According to r2SCAN, AuInZrS3 in Cmcm has an elastic constant (C44) of 23.1 GPa, an elastic constant (C55) of 25.7 GPa and an elastic constant (C66) of 30.6 GPa.

According to r2SCAN, Zr2Rh3Cu in P-3m1 has an interband ε2 (3 eV) of 19 and an interband ε2 (5 eV) of 13.

At the r2SCAN level, Ba3Sn2Zn4 in C2/m shows a net magnetic moment of 0.08 μB per atom.

At the r2SCAN level, Bi2GeTi4 in I4/mcm shows a nearest neighbours (Ge–Ge) of 2.51 Å, a nearest neighbours (Ti–Ge) of 2.64 Å and a nearest neighbours (Ti–Bi) of 2.89 Å.